When B2PN in Amm2 is calculated with DFT (LDA) (remark: doubtful: the cell and its end members may not have kept one structure), the energy relative to the composition-weighted average of BN and BP in their Fmm2 forms is 383.7 meV/atom.